r2SCAN+rVV10, against HSE06's band edges gives the Zn_In defect in Br8In6Sn (R-3) a donor ionisation energy (E_C − E_D) of 1.02 eV, an acceptor CTL w.r.t. VBM of 1.77 eV and a deepest defect level measured from the nearest band edge of 1.02 eV.